Simulation summary

Within LC-ωPBE-D3(BJ)/SMD//B3LYP-D4, HF2⁻-induced Si–Si bond breaking in water at a SiH2-Si edge position of the H-passivated Si10 cage mimicking Si(100) (3 extra explicit H2O, [etchant] = 1 M, associative pathway) (remark: this method missed its lab check; no saddle was found, so a constrained structure stands in for it) is found to have a ΔG(TS2, Si–Si cleavage) vs. separated reactants at 25 °C of 122.1 kJ/mol.
Within B3LYP-D4/C-PCM with no outer waters, aqueous [Cu(C6H4NO2)(H2O)4]⁺ (octahedral, doublet, ligand bound by 1 carboxyl O and 1 ring N; ligand, in any protonation state: picolinate) is found to have a highest ν_harm of 3844 cm⁻¹.
Within detailed balance with unit sticking on r2SCAN+rVV10//rev-vdW-DF2, AlH3 adsorbed on the Rh(111) surface (remark: the same calculation in rev-vdW-DF2 missed its lab check on binding energies; the slab's lower magnetic state isn't used) is found to have a desorption rate constant at 200 °C, log10(k/s⁻¹) of -28.4, a desorption rate constant at 300 °C, log10(k/s⁻¹) of -20.7 and a desorption rate constant at 400 °C, log10(k/s⁻¹) of -15.3.
the gas-phase reaction Sn(C5Me5)2 → Sn(C5Me5) + C5Me5 was studied in a collision-limit estimate on ωB97M-V//PBE0-D3(BJ) (remark: not checked against measurements), where its log10 of an upper bound on the high-pressure rate constant in s⁻¹ at 200 °C equals -5.0, its log10 of an upper bound on the high-pressure rate constant in s⁻¹ at 300 °C equals -0.5 and its log10 of an upper bound on the high-pressure rate constant in s⁻¹ at 400 °C equals 2.7.